Simulation summary

| compound | theory | interfacial energy σ [J m⁻²] |
|---|---|---|
| Nb6C5/diamond(001) | r2SCAN | 4.74 |